DFT results

We ran DFT-r2SCAN on the Li3PS4(210) surface in Pna2_1 (remark: perhaps lowered by a distortion) and found that its surface energy per unit area is 0.27 J m⁻².
When the (120) surface of Mg3WN4 in Pmn21 is calculated with DFT-r2SCAN, the surface energy per unit area is 1.34 J m⁻².
When the (100) surface of LiAlCr4O8 in F-43m is calculated with r²SCAN+U (remark: may be polar), the surface energy per unit area is 1.49 J m⁻².
When the ordered Hf0.25Ti0.75O2(10-1) surface in Cm is calculated with r²SCAN+rVV10, the surface energy per unit area is 0.97 J m⁻².
When the MnMo2B2(100) surface in P4/mbm is calculated with DFT-r2SCAN, the surface energy per unit area is 3.18 J m⁻².
We ran DFT-r2SCAN on the NiSc4B6(010) surface in Cmmm (NSP calculation) and found that its surface energy per unit area is 1.79 J m⁻².
We ran DFT-r2SCAN on the Al2PtLi(331) surface in Fm-3m and found that its surface energy per unit area is 1.30 J m⁻².
We ran DFT-r2SCAN on the SnIn3O6(21-34) surface in R-3 and found that its surface energy per unit area is 0.64 J m⁻².
Experiment gives SiC (hexagonal, P63mc) a mean surface energy of 3 J/m². We ran DFT-r2SCAN on the SiC(10-11) surface in P-3m1 and found that its surface energy per unit area is 2.93 J m⁻².
When the CrN2(20-23) surface in P6_3/mmc (NSP calculation) is calculated with DFT-r2SCAN (remark: may be polar), the surface energy per unit area is 2.77 J m⁻².
We ran DFT-r2SCAN on the Re2CrCaNa2B9P15(133) surface in Cm (NSP calculation) (remark: may be polar) and found that its surface energy per unit area is 1.68 J m⁻².
When the (102) surface of MnCo3 in P4/mmm is calculated with DFT-r2SCAN, the surface energy per unit area is 2.40 J m⁻².
When the (213) surface of Mg4Pt3H4 in I4/mmm is calculated with DFT-r2SCAN, the surface energy per unit area is 1.00 J m⁻².
We ran DFT-r2SCAN on the (210) surface of RbHgAlSe3 in P21/c and found that its surface energy per unit area is 0.13 J m⁻².
We ran r²SCAN+rVV10 on the WTeSe(10-15) surface in P6_3mc (remark: may be polar) and found that its surface energy per unit area is 0.76 J m⁻².
When the (316) surface of Li2Ti3Pd2AuIn3 in I-4m2 is calculated with DFT-r2SCAN (remark: may be polar), the surface energy per unit area is 1.63 J m⁻².
We ran DFT-r2SCAN on the (100) surface of Li2SiSb in P4/mmm and found that its surface energy per unit area is 0.38 J m⁻².
We ran r²SCAN+rVV10 on the Pb2Ag3Si3P6(211) surface in I-43m (remark: may be polar) and found that its surface energy per unit area is 1.05 J m⁻².
We ran DFT-r2SCAN on the Tc4VSi3(112) surface in I4/mcm and found that its surface energy per unit area is 2.44 J m⁻².
We ran r²SCAN+rVV10 on the (11-23) surface of TiGeCl6 in R3 and found that its surface energy per unit area is 0.21 J m⁻².
We ran DFT-r2SCAN on the ZnPb3O4(110) surface in P-43n (remark: perhaps lowered by a distortion) and found that its surface energy per unit area is 0.07 J m⁻².
When the Ga2BeO4(01-12) surface in R-3 is calculated with DFT-r2SCAN, the surface energy per unit area is 1.50 J m⁻².
When the Zn3Ir3TiHf2(001) surface in Cmcm is calculated with DFT-r2SCAN, the surface energy per unit area is 1.89 J m⁻².
We ran DFT-r2SCAN on the (112) surface of Na2YSbO in P4/mmm and found that its surface energy per unit area is 0.77 J m⁻².